Calculated properties

Calculations on NbCl4 in C2/m with r2SCAN+rVV10 yield a minimum niobium–chlorine bond distance d_min of 2.31 Å.
Calculations on Zn3As2O6 in Pbam with r2SCAN meta-GGA yield a minimum arsenic–oxygen bond distance d_min of 1.77 Å and a minimum zinc–oxygen bond distance d_min of 1.93 Å.